{"formula": "aminated monoclinic HfO₂(001) slab with 3.8 NH₂ and 3.8 OH per nm², both in bridge sites", "case": "O atom (in C7H5CoO2; bonded to C, and to Hf of the surface) of reacted CoCp(CO)2 (turned into C7H7CoNO2 (with NH2 from the slab, on Hf)), adsorbate coverage of 0.95 per nm²", "xc": "HSE06 ΔSCF on r2SCAN+rVV10 geometries", "remark": "not checked against measurements; the surface is metastable, as it has a lower form; other products may be lower", "core-level O 1s binding-energy shift (relative to O bonded to C in gaseous CoCp(CO)2) [eV]": -2.04}
{"formula": "amorphous indium zinc oxide with an atomic In:Zn ratio of 1:2", "case": "O atom (neighbours Zn at 1.94 Å (which has 4 O), Zn at 2.03 Å (5 O), In at 2.11 Å (5 O), Zn at 2.11 Å (3 O); 2.76 Å from the defect) at interstitial H (charge -1; as H on metal; nearest metals Zn at 1.6 Å, Zn at 1.9 Å, In at 2.2 Å, Zn at 3.0 Å and In at 3.4 Å)", "xc": "LAK ΔSCF on r2SCAN geometries", "remark": "not checked against measurements; a learned potential made the glass; usually not the lowest form at this charge; without the cell's charged background, about 0.2 eV higher per unit of positive charge", "O 1s chemical shift in binding energy, referenced to the average of all O sites in the defect-free film [eV]": 0.11}
{"formula": "amorphous In-Zn oxide (In:Zn = 2:1)", "case": "random atom, defect-free", "xc": "LAK ΔSCF on r2SCAN geometries", "remark": "not checked against measurements; a learned potential made the glass", "O 1s ⟨ΔEb⟩ over 64 sites (zero at the mean O binding energy of the film without defects) [eV]": 0.00, "O 1s core-level binding energy shift relative to the O average in the defect-free film (minimum over 64 sites) [eV]": -0.66, "O 1s core-level binding energy shift relative to the O average in the defect-free film (maximum over 64 sites) [eV]": 0.62, "O 1s binding energy shift scatter (1σ, 64 sites) [eV]": 0.32, "mean core-level binding-energy shift ΔEB of O 1s (4 sites bonded to 2 In and 1 Zn, zero at the O average of the defect-free film) [eV]": -0.30, "mean core-level binding-energy shift ΔEB of O 1s (9 sites bonded to 2 In and 2 Zn, zero at the O average of the defect-free film) [eV]": 0.04}
{"formula": "HfO2/SiO2 on Si0.75Ge0.25(001) strained to Si", "case": "O atom (bonded to 2 Si at 1.61 to 1.63 Å with an angle of 143°; 4.8 Å from the defect's centre; 1.1 Å into the amorphous SiO2 from the Si0.75Ge0.25/SiO2 interface at the channel's upper face) at a Si vacancy with added 3 H (charge 0; spin moment 1 μB; 2.9 Å into the Si0.75Ge0.25 from the Si0.75Ge0.25/SiO2 interface at the channel's upper face) in a stack", "xc": "HSE06 ΔSCF", "remark": "atoms' shifts narrowly missed their lab check; one small model of the interface; the alloy is an ordered stand-in; the mean of any spin-split line", "O 1s core-level shift relative to the mean binding energy inside the defect-free amorphous SiO₂ on the channel's upper face [eV]": -0.49}
{"formula": "amorphous In-Ga-Zn-O (In:Ga:Zn = 1:3:6)", "case": "O atom (of a hydroxyl; neighbours Ga at 1.87 Å (which has 4 O), Zn at 2.00 Å (4 O); H at 1.001 Å; 1.0 Å from the defect) at interstitial H (charge -1; as a hydroxyl; nearest metals Ga at 2.5 Å, Zn at 2.5 Å, In at 3.0 Å, In at 3.0 Å and Ga at 3.0 Å)", "xc": "r2SCAN ΔSCF", "remark": "a learned potential made the glass; it may ionize in a larger cell; metals trap two of the electrons, and in HSE06 such forms are almost never as stable as charge +1; without the cell's charged background, about 0.2 eV higher per unit of positive charge", "O 1s chemical shift in binding energy, referenced to the average of all O sites in the defect-free film [eV]": 0.79}
{"formula": "Mo(110)/amorphous Al₂O₃/Mo(110) with an excess of 6.2 O atoms nm⁻²", "case": "O atom (bonded to 1 Al at 1.78 Å, 2 Mo at 2.02 to 2.15 Å and 1 La at 2.35 Å; bonded to the added La; 1.4 Å outside the electrode's outer plane) at La on Mo's site (0.6 Å outside the electrode's outer plane) in a stack", "xc": "r2SCAN ΔSCF", "remark": "atoms' shifts narrowly missed their lab check; one small model of the interface; the stack has a lower, rebuilt form; the shift's zero is unsure by a few tenths of an eV", "O 1s XPS peak shift toward higher binding energy relative to the mean line of defect-free a-Al₂O₃ at 3–5.5 Å from the metal [eV]": -1.19}
{"formula": "monoclinic ZrO₂", "sg": "P2₁/c", "case": "carbon atom occupying an oxygen lattice site complexed with a titanium atom occupying a zirconium lattice site, charge -2, on the O site with 4 Zr at 2.15 to 2.27 Å, atom: O with 2 Zr at 2.01 to 2.09 Å and 1 Ti at 2.30 Å, 2.3 Å from the defect", "xc": "PBEsol ΔSCF on r2SCAN geometries", "remark": "such values missed their lab check", "O 1s core-level shift relative to the same site in the perfect crystal [eV]": -0.86, "O 1s XPS chemical shift vs. the mean of all oxygen sites in the defect-free crystal [eV]": -1.08}
{"formula": "amorphous In-Ga-Zn-O (In:Ga:Zn = 2:1:3)", "case": "O atom (of a hydroxyl; neighbours Zn at 2.06 Å (which has 4 O), In at 2.28 Å (5 O), In at 2.38 Å (5 O); H at 0.981 Å; 0.98 Å from the defect) at interstitial H (charge +1; as a hydroxyl; nearest metals Zn at 2.4 Å, In at 2.7 Å, In at 2.7 Å, Zn at 2.9 Å and Zn at 3.0 Å)", "xc": "r2SCAN ΔSCF", "remark": "a learned potential made the glass; without the cell's charged background, about 0.2 eV higher per unit of positive charge", "O 1s chemical shift in binding energy, referenced to the average of all O sites in the defect-free film [eV]": 1.48}
{"formula": "Si(001) with an overlayer of SiO₂", "case": "O atom (bonded to 2 Si at 1.61 to 1.63 Å with an angle of 147°; 3.1 Å from the defect's centre; 1.0 Å into the Si from the interface) at a Si dangling bond (backed by three Si, a model of the Pb1 centre) with B in place of the Si (charge 0; 1.1 Å into the Si from the interface) in a stack", "xc": "PBEsol ΔSCF on HSE06 geometries", "remark": "atoms' shifts narrowly missed their lab check; one small model of the interface; includes this model's interface dipole", "O 1s binding energy shift relative to the average inside the defect-free amorphous SiO₂ [eV]": -1.62, "initial-state contribution to the O 1s core-level shift relative to the mean line position inside defect-free amorphous SiO₂ [eV]": -0.27, "ΔBE(O 1s), final-state component, w.r.t. avg. BE inside defect-free a-SiO₂ [eV]": -1.35}
{"formula": "amorphous Ga-Zn oxide (Ga:Zn = 1:5)", "case": "O atom (neighbours Ga at 1.80 Å (which has 4 O), Zn at 1.89 Å (4 O), Zn at 1.98 Å (4 O)), defect-free, quenched sample 3", "xc": "HSE06 ΔSCF on r2SCAN geometries", "remark": "not checked against measurements; a learned potential made the glass", "O 1s chemical shift in binding energy, referenced to the average of all O sites in the defect-free film [eV]": -0.38}
{"formula": "SiO₂ layer on the 4H-SiC(1-100) surface", "case": "O atom (bonded to 1 H at 1.00 Å, 1 C at 1.52 Å and 1 Si at 1.84 Å; bonded to the added H; 1.1 Å into the amorphous SiO2 from the interface) at interstitial H (charge +1; 1.3 Å into the amorphous SiO2 from the interface) in a stack", "xc": "HSE06 ΔSCF", "remark": "atoms' shifts narrowly missed their lab check; one small model of the interface", "O 1s binding energy shift relative to the average inside the defect-free amorphous SiO₂ [eV]": 2.75}
{"formula": "a-HfO₂ on a-InGaZnO₄", "case": "O atom (bonded to 2 Ga at 1.86 to 1.91 Å, 1 Zn at 1.93 Å and 1 In at 2.27 Å; 4.5 Å from the defect's centre; 4.8 Å into the amorphous InGaZnO4 from the interface) at an O vacancy with added 2 H (charge +2; 5.1 Å into the amorphous InGaZnO4 from the interface) in a stack", "xc": "r2SCAN ΔSCF on HSE06 geometries", "remark": "atoms' shifts narrowly missed their lab check; one small model of the interface; includes a wider rearrangement of the stack; the passivant doesn't stay bonded at the defect", "EB(O 1s, with defect) − EB(O 1s, same atom without defect) [eV]": 0.71}
{"formula": "clean MgO(100) surface", "case": "O atom (in C5HF6O2; bonded to C, and to Mg of the surface; accepting an H bond from O; one of 2 alike) of reacted hexafluoroacetylacetone (enol) (split into C5HF6O2 (on Mg) and H (on O)), adsorbate coverage of 0.71 per nm²", "xc": "r2SCAN ΔSCF on r2SCAN+rVV10 geometries", "remark": "not checked against measurements; other products may be lower; less sure, as electrons probably drifted into a level that the hole pulls down", "core-level O 1s binding-energy shift relative to O bonded to C in gaseous Hhfac [eV]": -2.49, "final-state shift ΔEf of the O 1s level relative to O bonded to C in gaseous 1,1,1,5,5,5-hexafluoro-2,4-pentanedione [eV]": -1.18}
{"formula": "a-ZrO₂ on a-Al₂O₃", "case": "O atom (bonded to 2 Zr at 1.97 to 2.00 Å with an angle of 142°; 5.4 Å from the defect's centre; 5.1 Å into the amorphous ZrO2 from the other interface) at an O vacancy (charge 0; 1.8 Å into the amorphous ZrO2 from the interface) in a stack", "xc": "r2SCAN ΔSCF on HSE06 geometries", "remark": "atoms' shifts narrowly missed their lab check; one small model of the interface", "EB(O 1s, with defect) − EB(O 1s, same atom without defect) [eV]": -0.06}
{"formula": "a-Al₂O₃ on a-InGaZnO₄", "case": "O atom (bonded to 2 Ga at 1.83 to 2.12 Å and 2 Zn at 2.00 to 2.03 Å; 1.8 Å from the defect's centre; 3.8 Å into the amorphous InGaZnO4 from the interface) at an O vacancy (charge +2; 3.9 Å into the amorphous InGaZnO4 from the interface) in a stack", "xc": "HSE06 ΔSCF", "remark": "atoms' shifts narrowly missed their lab check; one small model of the interface; includes a wider rearrangement of the stack; an unsure alignment", "O 1s binding energy shift relative to the average inside the defect-free amorphous InGaZnO₄ [eV]": 0.42}
{"formula": "hexagonal La₂O₃", "sg": "P-3m1", "case": "hafnium atom occupying a lanthanum lattice site complexed with a hafnium atom occupying a lanthanum lattice site, charge 0, on the O site with 4 La at 2.37 to 2.45 Å, atom: O with 2 Hf at 2.10 to 2.13 Å and 2 La at 2.48 to 2.49 Å, 2.1 Å from the defect", "xc": "r2SCAN ΔSCF", "remark": "such values missed their lab check", "O 1s core-level shift relative to the same site in the perfect crystal [eV]": 0.40, "O 1s XPS chemical shift vs. the mean of all oxygen sites in the defect-free crystal [eV]": 0.54, "O 1s initial-state CLS vs. the equivalent site in defect-free bulk [eV]": 0.34, "final-state term of the O 1s CLS (referenced to the equivalent site in the defect-free bulk) [eV]": 0.06}